{"formula": "AlLa₁₂Lu₂O₄Y", "sg": "Pmm2, No. 25", "xc": "r2SCAN", "average bond length from Al to its 12 closest atoms [Å]": 3.592}